{"formula": "potassium neptunium chloride (K2NpCl7)", "sg": "C2/c", "xc": "r2SCAN+U", "size of the spin moment per neptunium atom with spin-orbit interaction included [Bohr magnetons]": 2.04, "total spin magnetization with SOC [μB per formula unit]": 1.90}
{"formula": "Ca6Cr2N6H", "sg": "R-3", "xc": "r2SCAN", "volume [Å^3/atom]": 14.2}
{"formula": "Zr3RhIrIn3", "sg": "P-6", "xc": "r2SCAN", "interband contribution to ε_2 at 3 eV": 16, "interband contribution to ε_2 at 5 eV": 10}
{"formula": "intermetallic CoIr3", "sg": "Pmm2", "xc": "r2SCAN", "plasma frequency [eV]": 6.21, "r.m.s. Fermi speed [×10⁵ m/s]": 5.13, "λ × ρ_0 [×10⁻¹⁶ Ω m²]": 7.04, "lowest Drude plasma frequency [eV]": 5.74, "plasma frequency along the direction where it is highest [eV]": 7.03, "ρλ along the most favorable axis [×10⁻¹⁶ Ω m²]": 5.94}
{"formula": "ordered Mg0.2Zn0.8Cu", "sg": "P4/mmm", "xc": "r2SCAN", "remark": "metallic, and in good metals electrons carry most of the heat", "ratio of bulk modulus to shear modulus": 2.80, "v_l [km s⁻¹]": 4.72, "shear sound velocity [km s⁻¹]": 2.32, "Debye sound velocity v_D [km s⁻¹]": 2.61, "Debye temperature T_D [K]": 330, "minimum lattice thermal conductivity [W/(m·K)]": 0.94}
{"formula": "NpI4Cl", "sg": "I4/m", "xc": "r2SCAN+rVV10", "hole effective mass m_h* in the (001) plane [m_e]": 7.4, "effective hole mass along the crystallographic c axis [m_e]": 3.3}
{"formula": "Cs2La2Ti3O10", "sg": "Fmm2", "xc": "r2SCAN shifted to the HSE06 gap", "RI at 589 nm (along a)": 2.15, "b-axis refractive index at 589 nm": 2.20, "real part of the refractive index for E ∥ c at 589 nm": 2.15}
{"formula": "Au2ZnGa", "sg": "P4/mmm", "xc": "r2SCAN", "plasma frequency [eV]": 7.91, "r.m.s. Fermi speed [×10⁵ m/s]": 12.3, "λ × ρ_0 [×10⁻¹⁶ Ω m²]": 10.0, "lowest Drude plasma frequency [eV]": 7.22, "plasma frequency along the direction where it is highest [eV]": 8.23, "ρλ along the most favorable axis [×10⁻¹⁶ Ω m²]": 9.57}